Simulation summary

elemental ruthenium [P6_3/mmc], cleavage fracture on a (0001) plane decorated with Rh_Ru substitutional defects, 3.95 Rh per nm² or 1 per 4 primitive cells of the plane, neutral cell, cut between atomic planes 2.13 Å apart / r²SCAN (remark: this method missed its lab check) / change in the relaxed work of separation per Rh atom (its segregation energy from the crystal to the new surface, negative if it embrittles): -0.35 eV / relative change in the relaxed work of separation (from the pure crystal's): -3.8 %